Task: estimate the mBEEF result for CdIn4P4Se in R3m.
Answer: electron effective mass 0.08 m0

Task: estimate the PBEsol result for Nb2F5 in Im-3m (remark: doubtful: the average over energy may be far from the value at the Fermi level itself, and can even change the other way).
Answer: density of states within about 0.4 eV of the Fermi energy 0.134 states/eV per atom

Task: estimate the optB88-vdW result for Ge substituting for As (site 1 of 2) in Al7P5As2 in R3m (1 out of 8) (remark: doubtful: the moment doesn't fit the electron count, so bands are partly filled on this k-mesh).
Answer: total spin magnetic moment of the cell 0.555 μ_B and maximum site-projected spin moment 0.120 μ_B

Q: What does SCAN+rVV10 give for Br substituting for S (site 2 of 3) in Ag2CdGeS4 in Pmn21 (1 in 16) (remark: doubtful)?
A: The calculated largest E_g near the Fermi energy is 0.575 eV.
Experimentally, undoped Ag2CdGeS4 (orthorhombic, Pna2_1, Pna21) has a band gap of 2.32 eV.

Q: What does r²SCAN+SOC give for Ru substituting for Al (site 2 of 3) in MoAl5 in P6322 (1 out of 40)?
A: The density of states within about 0.4 eV of the Fermi energy is 0.254 states/eV per atom.

Task: estimate the optB88-vdW result for Ag16SiGe in C2/m (remark: doubtful).
Answer: density of states within about 0.4 eV of the Fermi energy 0.264 states/eV per atom

Task: estimate the r²SCAN+SOC result for SrAuBi2 in P4/nmm.
Answer: density of states within about 0.2 eV of the Fermi energy 0.553 states/eV per atom

Task: estimate the HSE03 result for the (10-10) surface of Zr2TiAl3 in P63/mmc (4.7 Å film).
Answer: density of states within about 0.2 eV of the Fermi energy 1.092 states/eV per atom

Q: What does r²SCAN+D3(BJ) give for SrCeN2 in R-3m?
A: The ΔE_f is -1.45 eV per atom.

Q: What does optB88-vdW give for C substituting for B in hR24-tungsten triboride (1 out of 24) (remark: doubtful: it includes the strain energy of another functional's geometry)?
A: The ΔE_sub is 1.36 eV.

Task: estimate the PBEsol result for Cl substituting for Se in NpOSe in P4/nmm (1 out of 8).
Answer: total spin magnetic moment of the cell 25 μ_B and maximum site-projected spin moment 2.785 μ_B

Task: estimate the HISS result for YAu3 in Pmmn.
Answer: density of states within about 0.4 eV of the Fermi energy 0.289 states/eV per atom

Task: estimate the HSEsol result for In2Ga4AlAs7 in R3m.
Answer: calculated largest E_g near the Fermi energy 0.610 eV and calculated HOMO-LUMO gap 0.610 eV

Q: What does v2-sregTM give for a Bi2AsTe(10-10) slab in R-3m (3.9-Å-thick slab) (remark: doubtful)?
A: The density of states within about 0.2 eV of the Fermi energy is 0.466 states/eV per atom.

Q: What does PBEsol give for Mo substituting for Ti in D022 titanium trialuminide in I4/mmm (1 out of 9)?
A: The density of states within about 0.4 eV of the Fermi energy is 0.405 states/eV per atom.

Task: estimate the AM05 result for an Au5Cu3(110) slab in P4/mmm (10.0-Å-thick slab).
Answer: workfunction 4.81 eV